DFT (PBEsol) run on Rh13Cr3 in Amm2, orthorhombic, under an applied pressure of 8 GPa (remark: doubtful) finished: density of states within about 0.4 eV of the Fermi level = 1.147 states/eV per atom, spin polarisation near the Fermi level = 0.45 %, largest spin moment on one atom = 1.031 μB
DFT (r2SCAN) run on Pb3CGe2 in P-4m2, tetragonal finished: density of states within about 0.4 eV of the Fermi level = 0.236 states/eV per atom